| crystal | system | method | remark | result |
|---|---|---|---|---|
| Si3Ge (P-4m2) with Sn on 2.08% of the Si sites (7.5×10²⁰ cm⁻³) | ordered alloy, periodic array of neutral dopants, site beside 2 Si and 2 Ge, at the undoped r2SCAN lattice, a competing form, moved to the site beside 4 Si, site symmetry -42m | r²SCAN | not checked against measurements | energy relative to the preferred form with site symmetry mm2 0.09 eV; mean NN distance d_NN of Sn 2.534 angstrom; Sn offset from the regular lattice position 0.00 angstrom |
| Si3Ge (P-4m2) with Te on 2.08% of the Si sites (7.5×10²⁰ cm⁻³) | ordered alloy, periodic array of neutral dopants, site beside 2 Si and 2 Ge, at the undoped r2SCAN lattice, a competing form, moved to the site beside 4 Si, site symmetry -42m | r²SCAN | not checked against measurements | energy relative to the preferred form with site symmetry mm2 0.22 eV; mean NN distance d_NN of Te 2.655 angstrom; Te offset from the regular lattice position 0.00 angstrom |